Computed values

Si(110) covered with hydrogen except at the reacting site, band of the Si-H stretch of SiH bonded to three Si (3 modes per cell) at the reacting site after the step SiHCl3(g) → SiHCl2* + Cl* (at two bonded surface atoms (bare Si and bare Si)), 1.3 nm² cell / rev-vdW-DF2 (remark: the product may have lower forms) / average length of the stretching bonds 1.502 Å
hexagonal SiC [P63mc, No. 186], V_Si at the Si core of the basal-plane 90° Shockley partial, 4H polytype, Burgers vector 1/3⟨1-100⟩, line along ⟨11-20⟩, glide plane (0001), core structure: glide set, with the single-period reconstruction, one defect per 12.3 Å of line / HSE06 on r2SCAN geometries (remark: not checked against measurements; a neighbour fills the vacancy at the core or in the bulk) / most stable charge state at the dislocation core with the Fermi level at mid-gap 1 e / stable q (bulk site, E_F − E_V = E_g/2) 1 e / Fermi level above the bulk VBM at which the defect at the core changes between charge states +2 and +1 1.13 eV / Fermi level above the bulk VBM at which the defect at the core changes between charge states +1 and 0 1.62 eV / Fermi level above the bulk VBM at which the defect at the core changes between charge states 0 and -1 2.25 eV / ε(+2/+1) − E_VBM in the bulk 1.31 eV